Simulation summary

At the GAM level, Al$_4$GaInSb$_6$ [Cm, no. 8] (remark: doubtful: the gap is so narrow that the bands may be inverted) shows an effective mass of electrons of 0.03 m_e.
According to TASK, tribarium silicate [P$\bar{4}$3m, #215] (remark: doubtful) has an effective mass of electrons of 1.12 m_e.
At the LAK level, SnGe4Si [I-4m2] shows an effective mass of electrons of 0.05 m_e.
According to SG4, Al$_5$PAsSb$_3$ [Imm2, #44] has an effective mass of electrons of 0.37 m_e.